Computed values

Compound; Space group; System; Theory; Result
monoclinic Ca₄LaBiTa₂O₁₂; P2₁, no. 4; -; r2SCAN; bulk modulus 133 GPa
tetragonal magnesium dihydride; -; start: HSE06; GW (G₀W₀@HSE06); computed band gap 6.5 eV
hexagonal NaPt₂S₃; P6₃mc, no. 186; (0001) surface plane; r²SCAN+rVV10; surface energy 0.3 J/m2
tetragonal Pb₈MnTi₇O₂₄; P4mm, no. 99; -; r2SCAN; computed band gap 1.6 eV